NaBa3Ta2O9 [P-3m1], neutral Ba vacancy (site 2 of 2), 45-site supercell by r2SCAN => average DOS within approximately ±0.4 eV of the Fermi level 0.732 states/eV per atom